* CaFe3O4 [Pm-3m]: PET-OMat-S (machine-learned potential) (remark: doubtful: the cell and its end members may not have kept one structure) alloy formation enthalpy from the Fm-3m parent compounds CaO and FeO 52.72 meV/atom